Simulation summary

formula	space group	functional	avg. Bader charge (N) [e]	avg. Bader charge (H) [e]	avg. Bader charge (Cu) [e]	avg. Bader charge (C) [e]	avg. Bader charge (O) [e]	avg. Bader charge (Br) [e]
C<sub>6</sub>H<sub>6</sub>BrCuNO<sub>4</sub>	P2<sub>1</sub>/c, no. 14	r2SCAN+rVV10	-0.72	0.29	1.19	0.45	-1.08	-0.59